Within LAK on r2SCAN geometries, an O atom (bonded to 2 In and 1 Ga at 1.85 to 2.16 Å) in low-density amorphous InGaZnO4 (4.75 g/cm³) (defect-free, melt-quenched sample 4) (remark: such values missed their lab check; a learned potential made the glass) is found to have a NQCC C_Q for ¹⁷O of 4.18 MHz.

An O atom (bonded to 1 In and 2 Ga; 3.50 Å from the defect) at interstitial H (charge -1; as a hydroxyl; nearest metals Zn at 2.5 Å, Zn at 2.5 Å, Zn at 2.5 Å, Ga at 3.2 Å and Ga at 3.2 Å) in non-crystalline In–Ga–Zn oxide with [In]:[Ga]:[Zn] = 1:2:1 was studied in r²SCAN (remark: such values missed their lab check; a learned potential made the glass; metals trap two of the electrons, and in HSE06 such forms are almost never as stable as charge +1; includes a lasting rearrangement of the glass), where its NQCC C_Q for ¹⁷O equals 6.45 MHz and its asymmetry parameter η of the electric field gradient tensor equals 0.38.

An O atom (bonded to 1 Ga and 2 Zn; 2.77 Å from the defect) at an O vacancy holding two H (charge 0; as two H on metals; the missing O was bonded to 2 Ga and 1 Zn; nearest metals Ga at 1.9 Å, Ga at 2.0 Å, Zn at 2.2 Å, Ga at 3.1 Å and Ga at 3.2 Å) in non-crystalline In–Ga–Zn oxide with [In]:[Ga]:[Zn] = 1:3:2 was studied in HSE06 on r2SCAN geometries (remark: such values missed their lab check; a learned potential made the glass), where its NQCC C_Q for ¹⁷O equals 5.45 MHz.

An O atom (bonded to 1 In and 4 Zn; 3.87 Å from the defect) at an O vacancy holding one H (charge +1; as H on metal; the missing O was bonded to 3 In; nearest metals In at 2.1 Å, In at 2.2 Å, In at 2.9 Å, In at 3.5 Å and Zn at 3.6 Å) in amorphous InZnO_x (In/Zn = 1/5) was studied in HSE06 on r2SCAN geometries (remark: such values missed their lab check; a learned potential made the glass), where its NQCC C_Q for ¹⁷O equals -2.65 MHz.

Within HSE06 on r2SCAN geometries, an O atom (bonded to 2 In and 1 Ga; 2.84 Å from the defect) at an O vacancy holding one H (charge +1; as H on metal; the missing O was bonded to 3 In and 1 Zn; nearest metals Zn at 1.9 Å, In at 2.2 Å, In at 2.3 Å, In at 2.7 Å and Zn at 3.6 Å) in amorphous In-Ga-Zn oxide (In:Ga:Zn = 1:1:2) (remark: such values missed their lab check; a learned potential made the glass; includes a lasting rearrangement of the glass) is found to have a NQCC C_Q for ¹⁷O of 5.58 MHz.

An O atom (bonded to 4 In at 2.16 to 2.29 Å) in non-crystalline In–Ga–Zn oxide with [In]:[Ga]:[Zn] = 10:1:1 (defect-free, melt-quenched sample 3) was studied in r2SCAN with semicore states (remark: such values missed their lab check; a learned potential made the glass), where its NQCC C_Q for ¹⁷O equals -2.39 MHz.

An O atom (bonded to 2 In, 1 Ga and 1 Zn at 1.88 to 2.29 Å) in non-crystalline In–Ga–Zn oxide with [In]:[Ga]:[Zn] = 2:1:1 (defect-free, melt-quenched sample 2) was studied in r2SCAN with semicore states (remark: such values missed their lab check; a learned potential made the glass), where its NQCC C_Q for ¹⁷O equals 2.86 MHz.

An O atom (bonded to 2 In and 1 Ga; 2.60 Å from the defect) at interstitial H (charge -1; as a hydroxyl; nearest metals In at 2.6 Å, In at 2.6 Å, In at 2.6 Å, In at 2.8 Å and In at 3.1 Å) in amorphous InGaO_x (In/Ga = 3/1) was studied in r²SCAN (remark: such values missed their lab check; a learned potential made the glass; it may ionize in a larger cell; metals trap two of the electrons, and in HSE06 such forms are almost never as stable as charge +1; includes a lasting rearrangement of the glass), where its NQCC C_Q for ¹⁷O equals 5.81 MHz and its asymmetry parameter η of the electric field gradient tensor equals 0.22.